First-principles data

S_O in bixbyite indium oxide (charge +1, spin 1/2, about C1 symmetry, nucleus: S with 4 In at 2.36 to 2.81 Å and 1 O at 2.38 Å, part of the defect and with the most spin) was studied in r2SCAN on HSE06 geometries (remark: this charge is never the stable one), where its quadrupole coupling constant (QCC) eQV_zz/h for sulfur-33 equals -23.7 MHz and its Voronoi atomic spin population ρ equals 0.413 electrons.
Within HSE06, S_O in monoclinic hafnium oxide (charge +3, spin 1/2, on the O site with 3 Hf at a mean 2.08 Å, about C1 symmetry, nucleus: S with 2 O at 1.70 to 1.98 Å and 3 Hf at 2.49 to 2.84 Å, part of the defect and with the most spin) (remark: this charge is never the stable one; the sign means little, as η is near 1) is found to have a quadrupole coupling constant (QCC) eQV_zz/h for sulfur-33 of -51.2 MHz and an asymmetry of the EFG tensor of 0.95.